r2SCAN+rVV10 predicts that atomic H adsorbed on Si(100)-(2×1), with one OH and one H on each dimer, and every OH on the same side of the row (coverage 0.85 per nm²) (remark: a bond of the surface opens) has a vacuum level shift on adsorption of -0.05 eV and a magnitude of the adsorbate's Hirshfeld spin moment of 0.03 μB.